| formula | system | functional | remark | IIR per cell (E ⊥ surface) [km/mol] |
|---|---|---|---|---|
| Si(100)-(2×1) with coadsorbed OH and H (one pair per dimer, all OH along one edge of the dimer row) | band of the symmetric Mo-O stretch of O bonded to Mo (one mode per cell) at the reacting site before the step O-H* + O-MoO2Cl* → (O)2MoO2* + HCl (earlier: MoO2Cl2 binds at O-H and loses Cl as HCl), computational cell 1.2 nm² in area | rev-vdW-DF2 | not checked against measurements | 21 |
| amorphous SiO2 with 4.1 OH per nm² | band of the Si-O stretch of OH bonded to Si (mixed with the bend of OH bonded to Si; the higher in wavenumber of 2 such; one mode per cell) at the reacting site before the step O-H* + O-Ru(C5H5)* → (O)2Ru* + CpH (earlier: RuCp2 binds at O-H and loses Cp as CpH), 1.5 nm² cell | r2SCAN+rVV10 | not checked against measurements; one small patch, and a learned potential made the glass | 3.7 |